At the GGA-PBEsol level, a neutral Pt-on-Pd antisite in FePt4PdP [P4/mmm] (28-atom cell) (remark: not the ground state) shows a density of states within about 0.4 eV of the Fermi level of 0.622 states/eV per atom, a spin polarisation near the Fermi level of -51.62 %, a net spin moment of the cell of 17.93 μB and a largest spin moment on one atom of 3.375 μB.
At the MS-PBEl level, ScNi6P4 [No. 187] shows a density of states within about 0.4 eV of the Fermi level of 0.471 states/eV per atom.